Simulation summary

Crystal  Case  Theory  Remark  Result
hexagonal SiC (4H, P6₃mc) with 1.3×10²¹ Tl atoms/cm³ occupying 2.78% of the Si positions  neutral impurity under periodic boundary conditions, hexagonal-layer site surrounded by 4 C, site-symmetry group 3m, cell held at the undoped r2SCAN lattice, without spin-orbit coupling  DFT (r2SCAN)  not checked against measurements; another form is close in energy, and other methods may prefer it; the valence band edge is ill-defined  calculated mean energy of the minority-spin in-gap impurity band above the valence band maximum 0.37 eV; calculated minimum energy E_min of the impurity-derived minority-spin gap states (vs. VBM) 0.10 eV; calculated E_top − E_VBM of the minority-spin in-gap impurity band 0.56 eV; electron filling of the in-gap impurity band (minority spin) 19 %; percentage thallium character of the dopant-induced in-gap band in the minority spin channel 16 %; weight of the minority-spin in-gap impurity band on the neighbors of Tl 36 %
AlN (P63mc) with Pb on 2.78% of the Al sites (1.3×10²¹ cm⁻³)  periodic array of neutral dopants, at the undoped r2SCAN lattice, no spin-orbit coupling  LAK on r²SCAN geometries  not checked against measurements  calculated mean energy of the minority-spin in-gap impurity band above the valence band maximum 3.76 eV; calculated minimum energy E_min of the impurity-derived minority-spin gap states (vs. VBM) 3.58 eV; calculated E_top − E_VBM of the minority-spin in-gap impurity band 3.85 eV; electron filling of the in-gap impurity band (minority spin) 0.0 %; percentage lead character of the dopant-induced in-gap band in the minority spin channel 36 %; weight of the minority-spin in-gap impurity band on the neighbors of Pb 52 %
2H-MoTe2 (P63/mmc) with N on 1.56% of the Te sites (4.1×10²⁰ cm⁻³)  bulk layered crystal, periodic array of neutral dopants, at the undoped r2SCAN+rVV10 lattice, no spin-orbit coupling  TASK on r²SCAN+rVV10 geometries  not checked against measurements; its carriers are neither clearly free nor bound; the valence band edge is ill-defined  calculated mean energy of the minority-spin in-gap impurity band above the valence band maximum 0.33 eV; calculated minimum energy E_min of the impurity-derived minority-spin gap states (vs. VBM) 0.31 eV; calculated E_top − E_VBM of the minority-spin in-gap impurity band 0.34 eV; electron filling of the in-gap impurity band (minority spin) 3 %; percentage nitrogen character of the dopant-induced in-gap band in the minority spin channel 8 %; weight of the minority-spin in-gap impurity band on the neighbors of N 13 %